Simulation summary

crystal & symmetry & functional & remark & result \\
\hline
M-type hexaferrite BaFe12O19 & - & RPBE & - & highest zone-center phonon frequency with LO-TO splitting 590 cm^-1 \\
rhombohedral chromia (Cr2O3) & R-3c & r2SCAN+U & without LO-TO splitting & maximum zone-center phonon frequency (no LO-TO splitting) 678 cm^-1 \\